Simulation summary

Sc(AsF6)F2 (space group Pnma) by r2SCAN+rVV10 => net magnetization 0.00 μB per atom
Sb2TeS2 (space group P2/c), (100) surface by r2SCAN+rVV10 => ionization potential (IP) 5.41 eV